Simulation summary

Q: What does rev-vdW-DF2//r²SCAN+rVV10 give for bis(ethylcyclopentadienyl)ruthenium adsorbed on a full inhibitor layer of 3-hexyne (bound by hexyne + H* → C6H11*; 2.7 per nm²), less one molecule per cell, on amorphous TiO2 with 4.1 OH/nm² (1.46 nm² supercell) (remark: not checked against measurements; one patch of a glass that a learned potential made)?
A: The molecular adsorption energy (negative if bound) is -0.95 eV.

Q: What does r²SCAN-D4//PBE0-D3(BJ) give for the gas-phase reaction Al(CH3CH(CH2)CH3)2(N(CH3)2) → Al(CH3CH(CH2)CH3)2 + N(CH3)2 (remark: not checked against measurements)?
A: The reaction enthalpy at 298 K is 368.4 kJ/mol.

Task: estimate the a collision-limit estimate on PBE0-D3(BJ) result for the gas-phase reaction Ti(NMe2)(OiPr)3 → Ti(NMe2)(OiPr)2 + OiPr (remark: not checked against measurements).
Answer: log10 of an upper bound on the high-pressure rate constant in s⁻¹ (200 °C) -23.3, log10 of an upper bound on the high-pressure rate constant in s⁻¹ (300 °C) -15.7 and log10 of an upper bound on the high-pressure rate constant in s⁻¹ (400 °C) -10.3

Task: estimate the binary-encounter-Bethe (BEB) theory on Hartree-Fock orbitals with an ωB97M-V threshold result for gaseous SiF(OMe)3 (name: fluorotrimethoxysilane) (remark: not checked against measurements).
Answer: total electron-impact ionization cross section at 12 eV 0.166 Å², total electron-impact ionization cross section at 15 eV 1.01 Å², total electron-impact ionization cross section at 20 eV 3.47 Å², total electron-impact ionization cross section at 30 eV 8.49 Å², total electron-impact ionization cross section at 50 eV 13.5 Å² and total electron-impact ionization cross section at 70 eV 15.1 Å²

Q: What does DFT-PBEsol give for the band of the bend of GeH bonded to three Ge (6 modes per cell) at the reacting site after the step Ge-H* + Hf(NMe2)4 → Ge-Hf(NMe2)3* + HNMe2 on dimerized Ge(100) slab (2×1 reconstruction, one terminal H per dimer atom) (cell area 1.3 nm²) (remark: the product may have lower forms)?
A: The harmonic wavenumber (intensity-weighted mean) is 530 cm-1.

Q: What does a collision-limit estimate on r²SCAN-D4//PBE0-D3(BJ) give for the gas-phase reaction ZrCp(NEt2)3 → ZrCp(NEt2)2 + NEt2 (remark: not checked against measurements)?
A: The log10 of an upper bound on the high-pressure rate constant in s⁻¹ (200 °C) is -13.1, the log10 of an upper bound on the high-pressure rate constant in s⁻¹ (300 °C) is -7.1 and the log10 of an upper bound on the high-pressure rate constant in s⁻¹ (400 °C) is -3.0.

Q: What does transition-state theory on r²SCAN+rVV10 give for the reaction Si-H + HCl → Si-Cl + H2 of one molecule with one Si-H bond in hydrogenated a-SiCN containing 39 atom % H (Si36N22C28H54 supercell) (at one 1.5 Å bond picked for a low product, with the attacked Si bonded to 1 H, 1 N and 2 C, and the leaving H to 1 Si) (remark: not checked against measurements; the glass is a bond-switching model; no tunnelling or back reaction)?
A: The log10 of the prefactor in s⁻¹ (including the zero-point term, 900 °C) is 11.5.

Q: What does r²SCAN with HSE06 band edges give for a P_Zr center in HfZrO4 in P21 (ordered alloy) (remark: this method missed its lab check on levels)?
A: The zero phonon line (hole capture at charge -1) is 2.91 eV, the relaxation energy (hole capture at charge -1) is 1.26 eV, the mean phonon energy (hole capture at charge -1) is 71 meV, the lower bound on the Huang Rhys factor (hole capture at charge -1) is 17.7, the classical barrier to nonradiative capture (hole capture at charge -1) is 0.55 eV and the emission width at 300 K (hole capture at charge -1) is 0.75 eV.

Task: estimate the scalar-relativistic LDA result for a pair of neutral La and Lu atoms in vacuum (lowest-energy state found, separate α and β spatial orbitals) (remark: unlike r2SCAN's).
Answer: net number of unpaired spins (0.6 Å apart) 2, net number of unpaired spins (0.7 Å apart) 2, net number of unpaired spins (1.3 Å apart) 0.00, net number of unpaired spins (2.4 Å apart) 0.00 and net number of unpaired spins (2.6 Å apart) 2

Task: estimate the r²SCAN+rVV10 result for the reaction Hf(NEtMe)4 → C12H31HfN4* + H* (by C-H scission; Hf(NEtMe)4 = tetrakis(ethylmethylamido)hafnium) at a full inhibitor layer of (dimethylamino)trimethylsilane (bound by SiMe3(NMe2) → SiC5H14N* + ½ H2; 1.9 per nm²) on clean Ru(0001) surface (1.57 nm² supercell) (remark: an unconfirmed saddle; the inhibitors move aside, over an unknown barrier).
Answer: Bader charge of the reacting C atom at the transition state -0.18 e and Bader charge of the reacting H atom at the transition state -0.04 e

Task: estimate the PBE0-D3(BJ)//ωB97X-D3(BJ) result for the gas-phase dissociative electron attachment e⁻ + 1-C4H8 → CH3CH2CHCH⁻ + H (parent molecule: 1-butene) (remark: not checked against measurements).
Answer: thermochemical threshold energy at 0 K 3.98 eV

Q: What does r²SCAN + spin-orbit coupling give for WRh3 in P63/mmc (remark: not checked against measurements)?
A: The product ρλ of resistivity and mean free path (constant mean free path, along a) is 11.8 ×10⁻¹⁶ Ω m², the product ρλ of resistivity and mean free path (constant mean free path, along c) is 8.56 ×10⁻¹⁶ Ω m² and the product ρλ of resistivity and mean free path (constant mean free path, averaged over directions) is 10.5 ×10⁻¹⁶ Ω m².

Q: What does ωB97X-D3(BJ) give for gaseous GaMe2(SiH3) (name: dimethyl(silyl)gallium)?
A: The zero-point energy is 2.605 eV.

Task: estimate the DFT-r2SCAN result for an O atom (bonded to 4 In; 3.43 Å from the defect) at an O vacancy holding one H (charge -1; as H on metal; the missing O was bonded to 3 In; nearest metals In at 1.8 Å, In at 1.9 Å, In at 2.2 Å, In at 3.5 Å and In at 3.5 Å) in amorphous In2O3 (remark: such values missed their lab check; a learned potential made the glass; it may ionize in a larger cell; metals trap two of the electrons, and in HSE06 such forms are almost never as stable as charge +1).
Answer: quadrupole coupling C_Q of ¹⁷O 1.98 MHz and field-gradient asymmetry η 0.87

Task: estimate the PBEsol on r²SCAN geometries result for Co dissolved in VN in P-6m2 (Δμ_i ≤ 0 and vacancy E_f ≥ 0 as the only bounds on the rich limits, no limits from other compounds) (remark: not checked against measurements).
Answer: equilibrium activation energy of diffusion as an interstitial, from its most stable site (V-rich) 6.43 eV and equilibrium activation energy of diffusion as an interstitial, from its most stable site (N-rich) 9.19 eV

Q: What does DFT (LDA) give for polar orthorhombic ZrO2 (space group 29) with cation-site Mg at 3.12% and compensating O vacancies on 1.56% of the O sublattice ((111) film, +1% biaxial strain, one Zr31MgO63 SQS) (remark: not checked against measurements)?
A: The mean static permittivity (at fixed strain) is 25.7, the static permittivity normal to the film (at fixed strain) is 25.7, the mean optical permittivity is 5.41, the static permittivity along the long axis a (at fixed strain) is 21.6, the static permittivity along b (at fixed strain) is 27.6 and the static permittivity along the polar axis c (at fixed strain) is 27.9.

Task: estimate the DFT-r2SCAN result for Ta-vacancy-assisted migration of Ta-site Mg in body-centered cubic Ta (path: the lowest for long-range travel) (remark: a rival form or path lies close; the same calculation in PBEsol missed its lab check).
Answer: lowest principal value of the saddle's elastic dipole less the ground state's orientation average (positive if it expands the crystal) -3.3 eV, middle principal value of the saddle's elastic dipole less the ground state's orientation average (positive if it expands the crystal) 1.5 eV and highest principal value of the saddle's elastic dipole less the ground state's orientation average (positive if it expands the crystal) 3.3 eV

Q: What does transition-state theory on optB88-vdW//r²SCAN+rVV10 give for (1-ethyl-1,4-cyclohexadiene)(ethylbenzene)ruthenium adsorbed on a full inhibitor layer of bis(dimethylamino)dimethylsilane (bound by SiMe2(NMe2)2 + H* → SiC4H12N* + C2H7N; 0.7 per nm²) on methylated amorphous SiO2 with 2.8 Si-CH3/nm² and 1.4 OH/nm² (model of SiOCH) (surface cell area 1.45 nm², p = 10 Pa) (remark: not checked against measurements; one patch of a glass that a learned potential made; the slab may have a lower form; with estimated vibrations)?
A: The log10 of the equilibrium fractional coverage by the intact molecule, ignoring reactions (250 °C) is -6.7.

Task: estimate the DFT-r2SCAN result for a Si dangling bond (backed by three N) near the interface of Si3N4 on the polar faces of Al0.25Ga0.75N (1.0 Å into the amorphous Si3N4 from interface 2, the N face, (000-1), of Al0.25Ga0.75N against Si3N4, total charge 0, reaction: Si• + HF → Si-F + H) (remark: one path at one site in one model; the released atom ends up bonded, not free; the start was held apart, and is no minimum; a doubtful saddle; no saddle lies above both ends; not checked against measurements).
Answer: forward barrier 0.00 eV

Q: What does RPBE on rescaled r²SCAN geometries give for an isolated 1.77 nm thick (100) slab of CoSi2 in Fm-3m (13-layer slab, Si-terminated on both sides)?
A: The density of states at the Fermi level is 0.450 states/(eV atom).

Q: What does r²SCAN with semicore states give for an O atom (bonded to 2 In and 1 Ga at 1.82 to 2.13 Å) in amorphous oxide with a metal composition of In:Ga:Zn = 2:1:2 (pristine, quenched model 4) (remark: such values missed their lab check; a learned potential made the glass)?
A: The quadrupole coupling C_Q of ¹⁷O is 5.04 MHz.

Task: estimate the DFT-r2SCAN result for an O atom (bonded to 2 In and 2 Zn; 1.79 Å from the defect) at interstitial H (charge +1; as a hydroxyl; nearest metals Zn at 2.4 Å, In at 2.8 Å, Zn at 2.8 Å, Zn at 2.8 Å and In at 2.9 Å) in amorphous In-Zn oxide (In:Zn = 1:5) (remark: such values missed their lab check; a learned potential made the glass; includes a lasting rearrangement of the glass).
Answer: quadrupole coupling C_Q of ¹⁷O 2.92 MHz and field-gradient asymmetry η 0.73

Q: What does transition-state theory on optB88-vdW//r²SCAN+rVV10 give for the reaction AlH3(NMe3) → AlH2(NMe3)* + H* (AlH3(NMe3) = trihydrido(trimethylamine)aluminium) on clean Cu(111) surface (surface cell area 0.88 nm², p = 10 Pa) (remark: r2SCAN+rVV10 missed its lab check on sticking probabilities; no saddle was found)?
A: The log10 of the reaction probability per collision (250 °C) is 0.0.

Task: estimate the rev-vdW-DF2 result for a single Rh adatom on bare InP(110) (remark: the same calculation in r2SCAN+rVV10 missed its lab check on barriers; it lies within the top layers, so is no ordinary adatom).
Answer: hopping diffusion barrier in the easiest direction 0.482 eV and hopping diffusion barrier in the second easiest direction 1.476 eV

Q: What does ωB97X-D3(BJ) give for gaseous WOS2 (name: oxodisulfidotungsten)?
A: The W-O distance is 1.695 Å, the W-S distance (center to ligand) is 2.126 Å, the O-W-S angle is 109 degrees and the S-W-S angle is 109 degrees.

Q: What does DFT-r2SCAN give for single H adsorbate per surface cell on the (110) surface of CsCl-type RuAl (simulation cell covering 101 Å² of surface) (remark: not checked against measurements)?
A: The fraction of reflected electrons that keep their in-plane wavevector is 0.92 and the fraction of electrons reflected into another band is 0.31.

Task: estimate the RPBE-D3//r²SCAN+rVV10 result for SiCl3 adsorbed on hydroxylated α-Al2O3(0001), with 15.3 bridging OH per nm² (coverage 0.73 per nm², intact) (remark: not checked against measurements; a bond of the surface opens).
Answer: adsorption energy (negative if bound) -0.90 eV

Q: What does PBEsol ΔSCF on r²SCAN+rVV10 geometries give for an S atom (bonded to 2 Si of the surface) of adsorbed atomic S on bare Si(100), with buckled dimers (p(2×2)) (coverage 0.85 per nm²) (remark: not checked against measurements)?
A: The core-level S 2p3/2 binding-energy shift (relative to S bonded to 2 H in gaseous H2S) is -3.58 eV.

Q: What does LC-ωPBE-D3(BJ)/SMD//B3LYP-D4 give for hydrolytic cleavage of the silicon–oxygen bond of the SiO2 model compound Si(OH)2F-OSiH3 by H3O⁺ in aqueous acid (extra explicit waters: 4, etchant: 1 M, mechanism: associative) (remark: this method missed its lab check; probably too high, as the hydronium must stay beside the bond)?
A: The Gibbs energy barrier at 25 °C (largest rise from the reactants or any minimum reached first) is 70.6 kJ/mol and the log10 of the Eyring rate per bond in s⁻¹ (25 °C, 1 mol/L of etchant) is 0.4.

Q: What does LAK + Boltzmann transport with a constant mean free path give for Hf3Cu4Ge2 in P-62m (r2SCAN-relaxed structure) (remark: the same calculation in r2SCAN missed its lab check)?
A: The apparent carrier density from the size of the mean Hall coefficient at 295 K is 3.17 ×10²² cm⁻³ and the Hall mobility at 295 K per nm of mean free path is 0.699 cm²/(V s).

Task: estimate the transition-state theory on rev-vdW-DF2//r²SCAN+rVV10 result for the reaction [C4H9O3P]H* + Ru(EtCp)(dmpd) → [C4H9O3P]Ru(EtCp)* + Hdmpd (Ru(EtCp)(dmpd) = (2,4-dimethylpentadienyl)(ethylcyclopentadienyl)ruthenium) at a full inhibitor layer of butylphosphonic acid (bound by BuPO3H2 → PC4H10O3* + ½ H2; 5.6 per nm²) on pristine (100) surface of TiN (surface cell area 1.78 nm², p = 10 Pa) (remark: not checked against measurements; from a constrained structure, not a true saddle; its electronic state is in doubt; with estimated vibrations).
Answer: Arrhenius activation energy of the reaction from the adsorbed state (250 °C) 8.87 eV and log10 of the rate constant of the reaction from the adsorbed state in s⁻¹ (250 °C) -71.9

Q: What does r²SCAN with HSE06 band edges give for a Ce_Y center in cubic Y2O3 (8a site, 6-fold coordinated by O, average neighbour distance 2.28 Å, with elemental reservoirs) (remark: not checked against measurements)?
A: The formation energy with Fermi level in mid gap is 0.05 eV and the most stable charge with Fermi level in mid gap is 1 e.